Calculated properties

DFT-r2SCAN run on Mn8Al3B6 (space group Cmmm) finished: rigidity modulus = 121.2 GPa, tensile modulus = 288 GPa
r2SCAN+rVV10 run on hexagonal GST124 finished: density ρ = 6.33 g/cm^3, energy relative to competing phases = 2 meV/atom, energy of cohesion = 2.91 eV atom⁻¹ [experiment: density 6.467 g/cm³ (stable, layered, calculated from lattice parameters)]